r2SCAN predicts that O4PbSi (I-4) has a theoretical band gap of 2.33 eV.

HSE06 predicts that Cd2Hg2S3Se (C2) has a lattice constant a of 13.35 Å, a lattice constant b of 5.966 Å, a lattice constant c of 5.963 Å, a density of 6.261 g/cm³, a mean distance to the nearest neighbour of 2.566 Å and a β of the conventional cell of 116.5 °.

PBEsol gives Ca2BiSbO6 (R-3) a mean electron effective mass of 0.61 m_e.

PBEsol predicts that In2Ga2N3Sb (R3m) (at 8 GPa) (remark: without LO-TO splitting) has a highest zone-center phonon frequency of 665 cm-1.

vdW-DF-cx predicts that zinc-blende CdTe (F-43m) has a theoretical smallest direct gap of 0.569 eV. In experiments on it, the band gap is 1.5 eV (bulk).

r2SCAN predicts that AlF4Ga3O4 (P-6m2) has a volume of 11.3 Å³/atom.

r2SCAN gives CoNi3SnY (P2/m) (remark: doubtful: a missing or small moment may come from starting with too little spin, or none) a density of states within about 0.4 eV of the Fermi level of 0.882 states/eV per atom, a highest zone-centre vibration of the computed cell of 313.6 cm⁻¹ and an energy of mixing from YNi4Sn and YCo4Sn in the Cmmm structure of 57.41 meV/atom.

HSE06 gives B3P2Sb (Imm2) (+1.2% uniaxial strain along [100]) a theoretical smallest direct gap of 1.501 eV.

r2SCAN predicts that Ag3Pt5 (Amm2) has a formation energy of 0.04 eV/atom.

PBEsol predicts that CuGe2HfPd (I-4m2) has a density of states within about 0.2 eV of the Fermi level of 0.263 states/eV per atom, a shear modulus (Hill average) of 40.59 GPa, a Young's modulus (Hill average) of 111.9 GPa, an elastic constant C11 of 172.2 GPa, an elastic constant C12 of 145.3 GPa and an elastic constant C13 of 129.3 GPa.

WC predicts that KLiPdF6 (P312) (remark: doubtful: it includes the strain energy of another functional's geometry) has a formation energy of -2.13 eV/atom.

r2SCAN gives V4SnN2O (P-6m2) a formation energy of -1.10 eV/atom.

HSE06 predicts that NSbV2 (P6_3/mmc) has a theoretical band gap of 0.00 eV.

vdW-DF2 gives Y2ZrP3 (Fmmm) a density of states within about 0.4 eV of the Fermi level of 0.323 states/eV per atom.

r²SCAN+rVV10 gives AgPd (P4/mmm) (3:3 superlattice) a density of states within about 0.4 eV of the Fermi level of 0.847 states/eV per atom, a Drude plasma energy (mean over directions) of 5.529 eV, a Drude plasma energy (in the basal plane) of 5.861 eV, a Drude plasma energy (along c) of 4.795 eV, a resistivity times mean free path, ρλ (mean over directions) of 9.402 10⁻¹⁶ Ω m² and a resistivity times mean free path, ρλ (in the basal plane) of 7.979 10⁻¹⁶ Ω m².

HSE06 gives As4BaMg2Sr3 (Cm) a theoretical band gap of 1.69 eV.

HSE06 gives Cs2Se3Ti (Cmcm) (ε_biax = +1% in the (010) plane) a theoretical smallest direct gap of 1.946 eV, an energy relative to the unstrained cell of 0.875 meV/atom and a mean in-plane stress, positive in tension of 0.389 GPa.

LDA gives Cu3Si (I4/mmm) a volume of 11.3 Å³/atom.

LDA gives Cs5F2H4Na (Cmmm) a mean electron effective mass of 0.86 m_e.

RPA@r²SCAN gives ZrS (P-62m) a formation energy of -1.59 eV/atom.

r²SCAN+rVV10 predicts that I4InK2Na (P2/m) (under uniaxial strain of -0.75% in the [010] direction) has a theoretical smallest direct gap of 3.137 eV.

SevenNet-l3i5 (machine-learned potential) gives BaIn4O9Sr2 (R32) a bulk modulus of 110 GPa.

r²SCAN+rVV10 gives SrPbBrCl3 (Pmm2) a theoretical band gap of 3.44 eV.

HSE06 gives Al2CaO4 (Fd-3m) a theoretical band gap of 5.95 eV.

PBEsol+DMFT predicts that NbZr3C4 (Pmmm) has a largest lasting moment of a d shell in the paramagnet of 0.068 μB, a largest instantaneous moment of a d shell of 1.642 μB and a mass enhancement of the quasiparticles of 1.017.

rVV10 predicts that LiTe2Y (R3m) has a mean electron effective mass of 2.38 m_e.

PBEsol gives MnO (Cmc21) (-3% biaxial strain in the (001) plane) (remark: doubtful: it relaxed to a cell whose proportions differ from the given one's by over 8%) a theoretical band gap of 0.13 eV. Experiment gives unstrained MnO (Fm-3m) a band gap of 3.6 eV (298 K).

HSE06 predicts that Ba2O6RuSc (Fm-3m) (remark: not the ground state) has a formation energy of -2.58 eV/atom.

LDA predicts that TiSnPtS6 (R3) has a formation energy of -0.75 eV/atom.

r²SCAN+D3(BJ) gives Al4H4S3Se (P1) (remark: doubtful) a lattice constant c of 10.99 Å.

HSE06 gives Hf2MnRh (P4/mmm) (under uniaxial strain of -1.6% in the [110] direction) a theoretical band gap of 0.00 eV.

PET-OMat-S+D3(BJ) (machine-learned potential) predicts that O2Te (Fdd2) ([100], [010] shear strain component = +3%) (remark: doubtful: it relaxed to a cell whose proportions differ from the given one's by over 8%) has an energy relative to the unstrained cell of 4.599 meV/atom and a shear stress of 3.180 GPa.